DFT results

1. Sc3Se [I-4], (100) surface, 11.0 Å film: HSE06 E_vac − E_F 2.90 eV
2. Mg4La2PtCu [Amm2], neutral La vacancy (next to 10 Mg and 3 Pt), 32-atom cell: HSE06 density of states N(E) averaged over approximately E_F ± 0.4 eV 0.461 states/eV per atom
3. Ti₄InGeN₂(112̄0) [P6̄m2, hexagonal], t_film = 7.6 Å: r2SCAN+SOC density of states N(E) averaged over approximately E_F ± 0.2 eV 0.530 states/eV per atom
4. Zn5STe4 [Imm2], (100) surface, 8.4 Å film: r2SCAN specific surface energy 0.31 J/m2
5. LiFeO3 [R-3], neutral Li vacancy, 40-atom cell, from the pure elements: HSE06 (remark: doubtful: it includes the strain energy of another functional's geometry) energy of formation 6.09 eV
6. Rb2MgZn2Se4 [C2/m], (010) surface, 6.0 Å film: r2SCAN CBM depth below vacuum 2.60 eV
7. D019 MoIr₃, titanium-for-iridium substitution, 1 in every 18 substituted: PBEsol substitution energy -0.69 eV
8. Si₃GeSn₂ [P3m1, trigonal]: r2SCAN density of states N(E) averaged over approximately E_F ± 0.4 eV 0.160 states/eV per atom